Calculated properties

GGA-PBEsol predicts that Au$_2$Cu$_3$ intermetallic (space group I4/mmm, #139) (at 3 GPa) has a volume of 13 Å³ per atom.